Simulation summary

HSE06+SOC gives p-type carriers in triclinic KO<sub>12</sub>PS<sub>2</sub>Sb<sub>2</sub> (No. 2) a thermoelectric power (TEP) at 900 K with doping of 1e+18 per cubic centimetre of 784 μV K⁻¹, a thermoelectric power (TEP) at 900 K with doping of 1e+19 per cubic centimetre of 585 μV K⁻¹, a thermoelectric power (TEP) at 900 K with doping of 1e+20 per cubic centimetre of 387 μV K⁻¹ and a thermoelectric power (TEP) at 900 K with doping of 1e+21 per cubic centimetre of 187 μV K⁻¹.
r2SCAN meta-GGA predicts that orthorhombic Ge<sub>3</sub>NaP<sub>3</sub> (No. 26) (at 300 K) has a lattice contribution to the thermal conductivity of 4.3 W/m·K, an isotopically pure lattice thermal conductivity of 4.4 W/m·K, a lattice thermal conductivity at a grain size of 100 nm of 2.9 W/m·K, a lattice contribution to the thermal diffusivity of 2.6 mm²/s, a constant-volume volumetric heat capacity ρc_v of 1.63 MJ/(m³ K) and an anharmonic phonon linewidth as a percentage of phonon frequency (weighted by heat capacity) of 1.1.
r2SCAN+rVV10 predicts that MgCdTeSe (Cc) has an average phonon frequency of the Mg atoms of 239 cm^-1, an average phonon frequency of the Cd atoms of 96 cm^-1, an average phonon frequency of the Te atoms of 103 cm^-1 and an average phonon frequency of the Se atoms of 138 cm^-1.
r2SCAN+SOC predicts that holes in Ba3Te2Se (Immm) has a thermoelectric power (TEP) at 900 K with doping of 1e+18 per cubic centimetre of 675 μV K⁻¹, a thermoelectric power (TEP) at 900 K with doping of 1e+19 per cubic centimetre of 478 μV K⁻¹, a thermoelectric power (TEP) at 900 K with doping of 1e+20 per cubic centimetre of 286 μV K⁻¹ and a thermoelectric power (TEP) at 900 K with doping of 1e+21 per cubic centimetre of 125 μV K⁻¹.
r2SCAN meta-GGA predicts that antifluorite Li2Se (Fm-3m) has a frequency of the highest phonon mode of 467 cm^-1, a frequency of the highest longitudinal optical (LO) mode at the Γ point of 389 cm^-1, a first moment of the normalized phonon density of states of 252 cm^-1, a Debye temperature from the first moment of the phonon density of states of 484 K, a largest phonon DOS gap of 82 cm^-1 and a zero-point energy (ZPE) of 47.0 meV atom⁻¹.
PBEsol+SOC predicts that cubic AgLi<sub>2</sub>Sn (No. 216) has a plasma frequency of 6.5 eV, a Fermi velocity v<sub>F</sub> (rms) of 1.02 ×10⁶ m/s, a spin-summed density of states at the Fermi energy of 0.26 per eV per atom, an EPC constant λ of 0.34, a transport electron-phonon coupling constant of 0.33 and a phonon energy at 50% of the integrated transport EPC strength λ<sub>tr</sub> of 14 meV.
r2SCAN+SOC predicts that p-type carriers in rhombohedral F<sub>6</sub>LiNb (No. 148) (remark: The holes are so heavy that they may hop rather than move in bands, which the calculation assumes) has a maximum power factor per unit relaxation time (PF/τ) at 300 K of 15 ×10¹⁰ W/(m K² s), a maximum power factor per unit relaxation time (PF/τ) at 600 K of 15 ×10¹⁰ W/(m K² s) and a maximum power factor per unit relaxation time (PF/τ) at 900 K of 14 ×10¹⁰ W/(m K² s).
r2SCAN meta-GGA predicts that alpha-BO<sub>7</sub>PZn<sub>3</sub> has a P a-axis RMS displacement at 298 K of 0.075 Å, a P rms displacement from equilibrium along b, ⟨u_b²⟩^(1/2), at 298 K of 0.073 Å, a 298 K rms displacement ⟨u_c²⟩^(1/2) of phosphorus atoms of 0.077 Å, an O a-axis RMS displacement at 298 K of 0.091 Å, an O rms displacement from equilibrium along b, ⟨u_b²⟩^(1/2), at 298 K of 0.102 Å and a 298 K rms displacement ⟨u_c²⟩^(1/2) of oxygen atoms of 0.096 Å.
r2SCAN meta-GGA gives Ca3GaN3 (Cmcm) (at 300 K) a lattice thermal conductivity κ<sub>L</sub> in the a direction of 5.1 W/m·K, a LTC along the b-axis of 5.1 W/m·K and a κ<sub>L</sub>,c of 6.2 W/m·K.
r2SCAN meta-GGA predicts that Ti3IrO (I4/mcm) (remark: In frozen waves, with the same functional and other k-points, the mode nearest to the one at 3 cm⁻¹ lies at 26i, so that frequency is doubtful) has a slope of ω(P) for the highest-energy phonon of 6.6 cm-1/GPa, a Gruneisen parameter of the highest phonon mode of 2.40, a minimum mode Grüneisen parameter for frequencies at or above 50 cm-1 of 0.61 and an incompressibility of 208 GPa.
r2SCAN+rVV10 gives hexagonal CmHBr<sub>2</sub> (No. 194) (at 600 K) a lattice thermal conductivity κ<sub>L</sub> in the a direction of 4.8 W/m·K, a LTC along the b-axis of 4.8 W/m·K and a κ<sub>L</sub>,c of 0.51 W/m·K.
r2SCAN meta-GGA gives rhombohedral Cr<sub>3</sub>Mg<sub>2</sub>S<sub>8</sub>Y (No. 166) (at 600 K) a lattice thermal conductivity κ<sub>L</sub> in the a direction of 5.3 W/m·K, a LTC along the b-axis of 5.3 W/m·K and a κ<sub>L</sub>,c of 5.6 W/m·K.